With LDA, we obtain for Ge at the Mn position (Ge_Mn) in MnPS3 (C2/m, #12) (1/6 substitution) a net spin moment of the cell of 5 μB and a largest spin moment on one atom of 4.299 μB.
Calculations on the intermetallic Hf4AuZn (100) surface (C2/m, #12) (22.7 Å thick layer) with BLYP yield a work function of 3.0 eV.
With PET-OMAD-S (machine-learned potential), we obtain for the C3NTi4 (11-20) surface (R-3m, #166) (6.0 Å thick layer) a surface energy of 3.6 J/m².
With PBEsol, we obtain for N at the O position (N_O) (site 1 of 3) in magnesium cobalt oxide Mg4CoO5 (R-3m, #166) (20% N doping) a net spin moment of the cell of 0.000 μB and a largest spin moment on one atom of 0.000 μB.